Calculated properties

PbU (Pm-3m) | PBEsol | total magnetic moment per atom: 1.66 Bohr magnetons per atom
Re2S2Se4Ta (P3m1) | LDA (remark: doubtful: it includes the strain energy of another functional's geometry) | formation energy per atom: -0.49 eV/atom